First-principles data

## InAl3As2Sb2 (Cmm2, #35), neutral v_As center, relative to the pure elements, supercell of 32 atoms
SCAN+rVV10 results
remark: doubtful: it includes the strain energy of another functional's geometry
formation energy: 3.54 eV

## In2GaTe2Se (I4mm, #107), neutral Te_Ga center, relative to the pure elements, supercell of 30 atoms
PBEsol results
formation energy: 0.65 eV

## YScRhPt intermetallic (P4mm, #99), neutral Sc_Y center, relative to the pure elements, supercell of 32 atoms
PET-OMat-S (machine-learned potential) results
formation energy: -0.07 eV

## Y2NiSi3 (P6/mmm), neutral Y vacancy (next to 12 Si), 24-atom cell, from the pure elements
r²SCAN results
formation energy: 4.34 eV

## sodium scandium bismuth oxide NaScBi2O6 (R3, #146), neutral Sc_Bi center (site 2 of 2), relative to the pure elements, supercell of 30 atoms
r²SCAN results
formation energy: -6.13 eV

## tungsten nickel nitride W3Ni2N (P4132, #213), neutral v_Ni center, relative to the pure elements, supercell of 24 atoms
r²SCAN results
formation energy: 2.70 eV

## CaPd2Sn (P63/mmc), neutral Pd vacancy, 32-atom cell, from the pure elements
HSE06 results
remark: doubtful: it includes the strain energy of another functional's geometry
formation energy: 1.38 eV

## niobium iridium palladium silicide Nb4IrPd3Si4 (Pm, #6), neutral C_i center, relative to the pure elements, supercell of 24 atoms
r²SCAN+SOC results
remark: doubtful: it includes the strain energy of another functional's geometry
formation energy: 2.02 eV

## manganese titanium fluoride MnTiF6 (Fm-3m, #225), neutral He_i center, relative to the pure elements, supercell of 32 atoms
HSE06 results
remark: doubtful: it includes the strain energy of another functional's geometry
formation energy: 0.06 eV

## La6Bi2AsTe3 (P-1, #2), neutral v_La center (next to 1 As, 2 Bi and 3 Te), relative to the pure elements, supercell of 36 atoms
SG4 results
remark: doubtful: it includes the strain energy of another functional's geometry
formation energy: 3.14 eV

## Heusler ScNi2Ga, neutral Ni_Sc center, relative to the pure elements, supercell of 32 atoms
PBEsol results
formation energy: 1.55 eV

## WCoPt intermetallic (Imm2, #44), neutral W_Pt center, relative to the pure elements, supercell of 27 atoms
PBEsol results
formation energy: 1.21 eV

## Bi3SbSe3Te3 (Cm, #8), neutral F_i center, relative to the pure elements, supercell of 30 atoms
LDA results
remark: doubtful: it includes the strain energy of another functional's geometry
formation energy: -2.01 eV

## CdSn7O8 (Amm2), neutral Sn vacancy (site 5 of 5), 32-atom cell, from the pure elements
optB88-vdW results
remark: doubtful: it includes the strain energy of another functional's geometry
formation energy: 3.78 eV

## calcium magnesium nickel antimonide Ca2MgNi4Sb3 (P-4m2, #115), neutral Mg_i center, relative to the pure elements, supercell of 30 atoms
MACE-MPA-0 (machine-learned potential) results
formation energy: 1.95 eV

## Hf5Cu3 (P4/mmm), neutral Cu-on-Hf antisite (8-fold site), 32-atom cell, Hf-rich
r²SCAN results
formation energy: 0.94 eV